Computed values

Calculations on an O atom (bonded to 2 In and 1 Zn; 3.93 Å from the defect) at interstitial H (charge -1; as a hydroxyl; nearest metals In at 2.6 Å, In at 2.6 Å, Ga at 2.6 Å, In at 3.0 Å and In at 3.1 Å) in amorphous multicomponent oxide with In, Ga and Zn cations in a mole ratio of 2:1:1 with HSE06 on r²SCAN geometries (remark: such values missed their lab check; a learned potential made the glass; it may ionize in a larger cell; metals trap two of the electrons, and in HSE06 such forms are almost never as stable as charge +1; includes a lasting rearrangement of the glass) yield a nuclear quadrupole coupling constant C_Q of ¹⁷O of 3.81 MHz.
Calculations on a P4mm BaTiO3(001) slab between two RuO2-terminated SrRuO3(001) electrodes held at the same potential (25 cation planes thick, ending in BaO, cubic perovskite SrRuO3 strained to fit the film, abrupt single-domain model, planes counted from the interface that the polarization points away from) with r²SCAN+rVV10 (remark: not checked against measurements) yield a plane-resolved DOS at E = EF in cation plane no. 19 of 1.4e-06 per eV per cation, a plane-resolved DOS at E = EF in cation plane no. 20 of 0.00026 per eV per cation, a plane-resolved DOS at E = EF in cation plane no. 21 of 2.1e-05 per eV per cation, a plane-resolved DOS at E = EF in cation plane no. 22 of 0.0035 per eV per cation, a plane-resolved DOS at E = EF in cation plane no. 23 of 0.00087 per eV per cation and a plane-resolved DOS at E = EF in cation plane no. 24 of 0.054 per eV per cation.